Simulation summary

compound & symmetry & case & method & result \\
\hline
B2 MgAg & - & +1.5% axial strain in the [110] direction & PBE & lowest optical phonon at the zone centre (negative if imaginary) 188.4 cm⁻¹ \\
2H-SiGe & - & under uniaxial strain of +2.4% in the [11$\bar{2}$0] direction, other dimensions fixed & PBEsol & lowest optical phonon at the zone centre (negative if imaginary) 65.07 cm⁻¹ \\
cubic perovskite CsHgF$_3$ & - & (001) in-plane biaxial strain of +2.4% & PBEsol & lowest optical phonon at the zone centre (negative if imaginary) 49.28 cm⁻¹; mean electronic relative permittivity 3.305 \\
TiSiC$_2$ & R3m, rhombohedral & +1.6% axial strain in the [0001] direction & r²SCAN+D3(BJ)-ATM & lowest optical phonon at the zone centre (negative if imaginary) 177.0 cm⁻¹ \\